Computed values

According to r2SCAN+U, HgZnCoF6 (mercury zinc cobalt fluoride) (P-31c) has a hole mass (in the ab plane) of 20 m_e and a hole mass (along c) of 18 m_e. At the r2SCAN+rVV10 level, CsRbNiH6 (cesium rubidium nickel hydride) (P3m1) shows a hole mass (in the ab plane) of 6.0 m_e and a hole mass (along c) of 5.0 m_e. At the r2SCAN+rVV10 level, Rb3Mg2Br2Cl5 (I4/mmm) shows a hole mass (in the ab plane) of 4.3 m_e and a hole mass (along c) of 2.1 m_e. At the r2SCAN+rVV10 level, GeSeF (C2/m) shows a hole mass (at 4° from the normal to the bc plane) of 0.44 m_e, a hole mass (at 4° from c) of 1.4 m_e and a hole mass (along b) of 2.2 m_e. According to r2SCAN+rVV10, Rb4Y3PuTe8 (rubidium yttrium plutonium telluride) (R-3m) has a hole mass (in the ab plane) of 0.67 m_e and a hole mass (along c) of 7.6 m_e. At the r2SCAN+rVV10 level, BaAl2S4 (barium thioaluminate) (Cccm) shows a hole mass (along b) of 0.95 m_e, a hole mass (along a) of 1.7 m_e and a hole mass (along c) of 1.9 m_e. According to r2SCAN+U, NaNi(SO4)F·2H2O (P2_1/m) has a hole mass (along b) of 4.7 m_e, a hole mass (at 2° from c) of 5.0 m_e and a hole mass (at 2° from the normal to the bc plane) of 32 m_e. According to DFT-r2SCAN, K2H7P3O9 (P-1) has a hole mass (at 15° from c) of 6.8 m_e and a hole mass (at 15° from the normal to the bc plane) of 20 m_e. According to DFT-r2SCAN, Ac(OH)2Cl (Pnma) has a hole mass (along b) of 1.3 m_e, a hole mass (along a) of 2.1 m_e and a hole mass (along c) of 2.3 m_e. According to r2SCAN+rVV10, C12H22BN (P2_1) has a hole mass (at 12° from c) of 2.0 m_e and a hole mass (at 12° from the normal to the bc plane) of 8.3 m_e. According to DFT-r2SCAN, SrTiSiO5 (C2/c) has a hole mass (at 9° from the normal to the bc plane) of 1.6 m_e, a hole mass (at 9° from c) of 3.7 m_e and a hole mass (along b) of 6.5 m_e. At the r2SCAN+rVV10 level, Rb3PrTb2S6 (rubidium praseodymium terbium sulfide) (C2/m) shows a hole mass (along a) of 0.65 m_e, a hole mass (along b) of 0.65 m_e and a hole mass (normal to the ab plane) of 4.1 m_e. At the r2SCAN+rVV10 level, BaPrAgSe2S (Cmcm) shows a hole mass (along a) of 0.50 m_e, a hole mass (along b) of 0.81 m_e and a hole mass (along c) of 1.4 m_e. At the r2SCAN+U level, Tl2Cu2NiF6 (thallium copper nickel fluoride) (C2/m) shows a hole mass (along b) of 28 m_e and a hole mass (at 15° from the normal to the ab plane) of 30 m_e. At the DFT-r2SCAN level, RbNbO3 (rubidium niobate) (P4mm) shows a hole mass (in the ab plane) of 1.1 m_e. According to r2SCAN+rVV10, Na2AgAsS4 (I-4) has a hole mass (in the ab plane) of 0.97 m_e and a hole mass (along c) of 2.9 m_e. According to r2SCAN+rVV10, C12H22Co5O14 (P-1) has a hole mass (at 19° from [110]) of 24 m_e and a hole mass (at 13° from [1−10]) of 48 m_e. At the r2SCAN+U level, NaUVO5 (sodium uranium vanadium oxide) (C2/c) shows a hole mass (at 6° from a) of 5.8 m_e, a hole mass (at 6° from the normal to the ab plane) of 17 m_e and a hole mass (along b) of 23 m_e. At the r2SCAN+rVV10 level, K3YBi2Se6 (potassium yttrium bismuth selenide) (C2/m) shows a hole mass (along b) of 0.58 m_e and a hole mass (along a) of 0.62 m_e. According to DFT-r2SCAN, Ca2Zr3O8 (calcium zirconium oxide) (C2/m) has a hole mass (at 3° from a) of 1.7 m_e, a hole mass (along b) of 2.7 m_e and a hole mass (at 3° from the normal to the ab plane) of 5.6 m_e. At the r2SCAN+rVV10 level, Ag3TeI (R3) shows a hole mass (in the ab plane) of 1.1 m_e and a hole mass (along c) of 0.68 m_e. According to r2SCAN+U, NaMg2VF8 (sodium magnesium vanadium fluoride) (Cmmm) has a hole mass (along b) of 20 m_e and a hole mass (along a) of 33 m_e. According to r2SCAN+rVV10, ordered Rb0.5Li0.5BeCl3 (R-3) has a hole mass (in the ab plane) of 8.3 m_e and a hole mass (along c) of 25 m_e. According to r2SCAN+rVV10, C2H4O6P2Sn2 (P2_1/c) has a hole mass (along b) of 1.6 m_e, a hole mass (at 2° from the normal to the ab plane) of 1.9 m_e and a hole mass (at 2° from a) of 5.3 m_e.